First-principles data

Compound  Space group  Case  Method  Remark  Surface energy [J/m2]
B2LaOs2  Fddd, No. 70  (111) surface  r2SCAN meta-GGA  -  1.7
Cs5PtRbTe2  Amm2, No. 38  (031) surface  r²SCAN+rVV10  may be polar  0.3
Ag2ClS2Sc  P-3m1, No. 164  (10-10) surface  r2SCAN meta-GGA  perhaps lowered by a distortion  0.3
BRu2  P63/mmc, No. 194  (10-11) surface  r2SCAN meta-GGA  -  2.9
GeNb4Se8  P63mc, No. 186  (0001) surface  r²SCAN+rVV10  -  0.2
BeMgTe2  Pna21, No. 33  (320) surface  r2SCAN meta-GGA  -  0.3
Sr3Pd2  P63/mmc  (0001) surface  r2SCAN meta-GGA  -  0.3
Ba12F7H5I12  P222, No. 16  (001) surface  r2SCAN meta-GGA  -  0.1